mTASK predicts that a sheet of SiSSe (space group P21/c) (3 layers) (remark: doubtful: the cell may not be fully relaxed) has an electron affinity (EA) of 2.21 eV.
DFT-r2SCAN predicts that a neutral S-on-Se antisite defect (S_Se) (site 2 of 2) in a sheet of S2 Se4 Zr3 (supercell of 27 atoms) has an electron affinity (EA) of 5.14 eV.
DFT-PBEsol gives the (110) surface of PbCO2Cl (space group C2/m) (8.3 Å film) an electron affinity (EA) of 3.58 eV.
DFT-HSE06 gives TlSe-type TlInTe₂(101) surface (5.4 Å thick) an electron affinity (EA) of 3.75 eV.
SOGGA gives the (001) surface of GeO2 (space group C2/m) (15.1 Å film) an electron affinity (EA) of 5.53 eV.
optB88-vdW predicts that the (001) surface of NaAlSe2 (space group C2/m) (16.9 Å film) has an electron affinity (EA) of 3.86 eV.
DFT-r2SCAN predicts that the (001) surface of MgY2Te4 (space group C2/m) (13.1 Å film) has an electron affinity (EA) of 4.45 eV.
HISS gives a sheet of MnCr2O8 (space group P-3) (2 layers) an electron affinity (EA) of 7.06 eV.
DFT-r2SCAN gives Cs2 F7 Pa1(001) surface (space group C2/c) (3.5 Å thick) an electron affinity (EA) of 3.07 eV.
DFT-r2SCAN predicts that Cd4 Mg1 S2 Te3(112̄0) surface (space group R3m) (6.6 Å thick) has an electron affinity (EA) of 3.73 eV.
DFT-HSE06 predicts that P incorporated on the Si sublattice (P_Si) in a sheet of C1 Si1 (2.78% P-doped) has an electron affinity (EA) of 2.39 eV.
PBEsol+D3(BJ) predicts that Ag2 Se1(010) surface (space group Pnma) (9.6 Å thick) has an electron affinity (EA) of 4.44 eV.
DFT-r2SCAN predicts that Ba3 Lu2 O6(101) surface (space group I4/mmm) (12.6 Å thick) has an electron affinity (EA) of 1.08 eV.
DFT-HSE06 predicts that Ag1 Au1 Br4 Cl2 Cs2(100) surface (space group I4/mmm) (7.5 Å thick) has an electron affinity (EA) of 4.77 eV.
DFT (LDA) gives the neutral Br vacancy (V_Br) in a sheet of Br1 H3 O1 (supercell of 35 atoms) (remark: doubtful) an electron affinity (EA) of 3.52 eV.
DFT-HSE06 gives Ba1 In2 Te4(101) surface (space group P4/nbm) (13.6 Å thick) an electron affinity (EA) of 3.96 eV.